Simulation summary

GGA-PBEsol run on InAlO3 [R-3c] finished: hole effective mass (harmonic mean over directions) = 1.959 mₑ
PBE+D3(BJ) run on ScB7N8 [Cm] (remark: doubtful) finished: hole effective mass (harmonic mean over directions) = 1.638 mₑ
SCAN run on Li6PAs [P-6m2], +4.5% (10-10) biaxial strain finished: hole effective mass (harmonic mean over directions) = 0.492 mₑ, strain energy = 17.22 meV/atom, average in-plane stress (tensile positive) = 3.682 GPa
GGA-PBEsol run on SnS, atomically thin sheet, biaxial in-plane strain ε = +1.5% finished: hole effective mass (harmonic mean over directions) = 0.180 mₑ, strain energy = 2.530 meV/atom, mean normal membrane stress (tension positive) = 0.777 N/m
GGA-PBEsol run on AgCrS2 [R3m], uniaxially strained by -1.5% along [1-100] (remark: doubtful) finished: hole effective mass (harmonic mean over directions) = 0.951 mₑ
GGA-PBE run on SbNbC2, atomically thin sheet, in-plane uniaxial ε = -1.2%, ⊥ shortest lattice translation finished: hole effective mass (harmonic mean over directions) = 0.623 mₑ
GGA-PBEsol run on NaInTe2 [I4/mcm], at 1 GPa finished: hole effective mass (harmonic mean over directions) = 0.437 mₑ
vdW-DF-C09 run on CdHfMoO6 [P312] finished: hole effective mass (harmonic mean over directions) = 1.141 mₑ, Voigt–Reuss–Hill shear modulus = 53.09 GPa, Young's modulus (Voigt–Reuss–Hill average) = 140.8 GPa, stiffness matrix element C11 = 282.6 GPa, stiffness matrix element C12 = 158.5 GPa
GGA-PBEsol run on K4ZnAsP [R3m], uniaxially strained by -1.5% along [11-20] (remark: doubtful) finished: hole effective mass (harmonic mean over directions) = 2.229 mₑ
AM05 run on TaNbO5 [Pmc21], uniaxially strained by -0.75% along [010] (remark: doubtful) finished: hole effective mass (harmonic mean over directions) = 4.707 mₑ
PBE+D3(BJ) run on WMo3Se8 [Imm2], -0.8% (010) biaxial strain finished: hole effective mass (harmonic mean over directions) = 0.973 mₑ, strain energy = 1.907 meV/atom, average in-plane stress (tensile positive) = -1.842 GPa
SCAN run on Pb2ZrTiO6 [I4mm] finished: hole effective mass (harmonic mean over directions) = 0.520 mₑ
GGA-PBEsol run on Cd5S2Se2Te [I-4m2] finished: hole effective mass (harmonic mean over directions) = 0.165 mₑ
GGA-PBEsol run on HgGaAlTe4 [I-4] finished: hole effective mass (harmonic mean over directions) = 0.204 mₑ
GGA-PBEsol run on InGaN2 [P3m1], -1% biaxial strain in the (10-10) plane finished: hole effective mass (harmonic mean over directions) = 0.154 mₑ, strain energy = 2.574 meV/atom, average in-plane stress (tensile positive) = -2.970 GPa
GGA-PBE run on Ge2Si [Imm2] finished: hole effective mass (harmonic mean over directions) = 0.092 mₑ
GGA-PBEsol run on YTaO4 [P-4m2] finished: hole effective mass (harmonic mean over directions) = 1.369 mₑ
PBE+D3 run on MgZn5O6 [P3m1], +2% equibiaxial strain in (0001), other strain components zero (remark: doubtful: the differences between the cells may be largely numerical noise or rounding) finished: hole effective mass (harmonic mean over directions) = 0.642 mₑ
GGA-PBE run on SrZnSn2O6 [R3], lattice parameters set to ZnCdSn2O6 values (remark: doubtful) finished: hole effective mass (harmonic mean over directions) = 1.747 mₑ
r²SCAN run on ZnSiO3 [Ibam], uniaxially strained by +1.5% along [100] finished: hole effective mass (harmonic mean over directions) = 1.635 mₑ, strain energy = 0.432 meV/atom, uniaxial stress (+ tensile, − compressive) = 0.679 GPa
r²SCAN run on pyrite-type MgTe2, -1.5% (111) biaxial strain (remark: doubtful) finished: hole effective mass (harmonic mean over directions) = 0.571 mₑ
GGA-PBEsol run on SnSi4Ge5 [I-4], +1% uniaxial strain along [001], other dimensions held finished: hole effective mass (harmonic mean over directions) = 0.115 mₑ, strain energy = 0.833 meV/atom, uniaxial stress (+ tensile, − compressive) = 1.244 GPa
GGA-PBEsol run on Al3PAs2 [Cm] finished: hole effective mass (harmonic mean over directions) = 0.268 mₑ, ΔE vs. Imm2 order = 1.792 meV/atom
r²SCAN run on Al4As3Sb [R3m], under an applied pressure of 8 GPa finished: hole effective mass (harmonic mean over directions) = 0.288 mₑ